Computed values

WTiCSi (R3m), -1.2% biaxial strain in the (0001) plane by r2SCAN meta-GGA → mean atomic volume 13 A^3/atom
MgCaRb2As2 (P-4m2) by PET-OMat-S+D3(BJ) (machine-learned potential) → C44 9.63 GPa, Poisson's ratio (Voigt–Reuss–Hill average) 0.254, longitudinal sound velocity vl (polycrystalline) 3.633 km/s, aggregate shear-wave velocity VS 2.086 km/s, θD from the mean sound velocity 220.3 K
CoTe (I4/m) by PBEsol+DMFT → largest lasting magnetic moment of any d shell in the paramagnetic regime 0.270 μ_B, max. instantaneous d moment 1.407 μ_B, quasiparticle mass renormalisation 1.571
NiZnO2 (R3m), spins parallel by DFT (PBEsol) → unit cell dimension a 3.166 Å, lattice parameter c 15.71 Å, mass per unit volume 5.703 g/cm3, nearest-neighbor distance averaged over all atoms 1.939 Å
rock-salt TlCl (Fm-3m), -1% biaxial strain in the (110) plane by DFT (PBEsol) → low-frequency dielectric constant 19; vs expt.: unstrained TlCl (Pm-3m): static permittivity = 31.9 (table mostly at 300 K)
silicon tetrachloride (I-43m), at 1.5 GPa by r²SCAN+D4 → mean atomic volume 28 A^3/atom
AgLi2AsSeS3 (Cm) by HSE06 hybrid DFT → calculated smallest direct gap 2.489 eV, median optical transition energy 5.914 eV
ordered MoS0.5Te1.5 (P-3m1), P3m1 order with 14% unlike pairs by LAK (remark: doubtful: it includes the strain energy of another functional's geometry) → E_f -0.3 eV atom⁻¹